Simulation summary

When a W-for-Mo substitution (W(Mo)) (next to 3 S and 3 Se) in triclinic MoS3SeTa (P1) (1/4 substitution) is calculated with HSE06 (remark: doubtful: it includes the strain energy of another functional's geometry), the substitutional energy is 0.23 eV. When hexagonal Al3As2Sb (P63mc) is calculated with HSE06, the calculated largest gap near EF is 1.418 eV and the calculated gap between the highest occupied and lowest unoccupied levels is 1.418 eV. We ran vdW-DF2 on a Ca-for-Ba substitution (Ca(Ba)) in trigonal Ba2S3Sr (P-3m1) (1/18 substitution) (remark: doubtful: it includes the strain energy of another functional's geometry) and found that its substitutional energy is 0.28 eV. We ran PBEsol on a neutral Cd vacancy (site 2 of 3) in Cd3HgZn2Se6 (Cm) (36-atom cell) (remark: doubtful) and found that its total spin moment ms of the cell is 0.366 μ_B and its maximum local spin moment is 0.043 μ_B.